Al6 As1 B2 N2 P5 (space group P1) | r2SCAN | mass per unit volume: 2.893 g/cm3 | mean distance to the closest neighbouring atom: 1.989 angstrom | cell length a: 6.113 angstrom | unit cell dimension b: 7.057 angstrom | lattice parameter c: 7.141 angstrom | mean P–neighbor distance (3 nearest neighbors): 2.222 angstrom
Ge8 Si3 Sn1 (space group Pm), neutral Si antisite on the Ge site (site 8 of 8), pure-element reservoirs, 24-atom supercell | AM05 (remark: doubtful: it includes the strain energy of another functional's geometry) | ΔE$_{f}$: 0.01 eV
Cl2 S1 Sr2 (space group C2/m) | r²SCAN+D3(BJ) | mass per unit volume: 3.111 g/cm3 | mean distance to the closest neighbouring atom: 2.908 angstrom | mean Sr–neighbor distance (6 nearest neighbors): 2.955 angstrom
Mo1 Ni4(101) surface (space group I4/m), 11.9 Å thick | r2SCAN | specific surface energy: 2.99 J/m^2
MnCo3Fe6Ni6 (space group I4mm) | PBEsol | calculated band gap: 0.00 eV
Au6 Si1 Sr1(10$\bar{1}$0) surface (space group R$\bar{3}$m), 7.7 Å thick | r2SCAN | WF: 4.22 eV
F5 Mn1 Sc1 (space group C2/c), neutral vacancy on the F sublattice (site 1 of 3), 28-site supercell | r2SCAN | mean radial shift ⟨Δr⟩ of the defect's first neighbours (negative if inward): -0.071 angstrom | maximum host-atom displacement: 0.234 angstrom
V3C2 (space group R-3c), (0001) surface, 6.8 Å film | r2SCAN | mean distance to the closest neighbouring atom: 1.954 angstrom | z$_{max}$ − z$_{min}$ of the slab's atomic positions: 6.324 angstrom | shortest nearest-neighbor distance: 1.899 angstrom
Al8 Cu2 Ir1 Ru1 (space group P422) | r2SCAN | density of states within about 0.4 eV of the Fermi energy: 0.399 states/eV per atom
AgCd2GaS2Se2 (space group Cm), Bi substituting for Se (next to 3 Cd and 1 Ga), 1 in 8 | PBEsol (remark: doubtful: the moment doesn't fit the electron count, so bands are partly filled on this k-mesh) | total spin moment m$_{s}$ of the cell: 0.693 μB | largest atomic spin magnetic moment: 0.159 μB
Al5 As2 P2 Sb1 (space group Imm2) | PBEsol+D3 | calculated band gap: 0.74 eV
As2 Fe4 Y1 (space group P4$_{2}$/mnm) | MACE-MPA-0 (machine-learned potential) | volume per atom: 14.3 Å^3/atom
In2Ga2STe5 (space group Cm), (010) surface, 6.2 Å film | optPBE-vdW (remark: doubtful: it includes the strain energy of another functional's geometry) | specific surface energy: 0.39 J/m^2
K1 Li1 Te2 Zn1(100) surface (space group C2/m), 6.0 Å thick | PBEsol | mean distance to the closest neighbouring atom: 2.810 angstrom | z$_{max}$ − z$_{min}$ of the slab's atomic positions: 4.514 angstrom | shortest nearest-neighbor distance: 2.639 angstrom
Al5 Sb3 Te3 (space group Pm), substitutional I on the Te site (2-fold site), 1 out of 9 | r²SCAN+rVV10 | ΔE$_{sub}$: 0.49 eV
Ba5Pd2Bi (space group Fmmm), neutral Ba vacancy (14-fold site), 32-atom cell, from the pure elements | vdW-DF3-opt2 (remark: doubtful: it includes the strain energy of another functional's geometry) | ΔE$_{f}$: 0.65 eV
Ge3 Mg6 Si1 (space group Amm2) | r2SCAN | mass per unit volume: 3.328 g/cm3 | mean distance to the closest neighbouring atom: 2.653 angstrom | cell length a: 4.076 angstrom | unit cell dimension b: 9.812 angstrom | lattice parameter c: 9.777 angstrom | mean shortest distance from Si to any other atom: 2.415 angstrom
Ce2 Mg1 Si2 (space group P4/mbm), substitutional Zn on the Mg site, 1 out of 6 | PBEsol | ΔE$_{sub}$: 0.27 eV
Pb5 S3 Te2(010) surface (space group R$\bar{3}$m), 6.5 Å thick | SOGGA (remark: doubtful: it includes the strain energy of another functional's geometry) | specific surface energy: 0.56 J/m^2
HfTa2TiSi2 (space group Pmc21) | HSE06 | ΔE$_{f}$: -0.73 eV per atom
Mo3 O12 W1 (space group Cm) | HSE06+BSE | binding energy E$_{bind}$ of the lowest momentum-direct exciton: 0.465 eV
Ir1 Sn1 (space group P$\bar{3}$m1), substitutional Zr on the Sn site, 1 out of 18 | BEEF-vdW | density of states within about 0.4 eV of the Fermi energy: 0.429 states/eV per atom
Ti2Pt2SSe7 (space group P3m1), neutral S-on-Se antisite (site 4 of 7), 36-atom cell | HSE06+D3(BJ) (remark: doubtful: the average over energy may be far from the value at the Fermi level itself, and can even change the other way) | density of states within about 0.4 eV of the Fermi energy: 0.158 states/eV per atom
Hg6 S5 Te1 (space group P1) | r2SCAN (remark: doubtful: it includes the strain energy of another functional's geometry) | ΔH$_{mix}$ relative to HgTe (P3221) and HgS (P3221): 16.52 meV/atom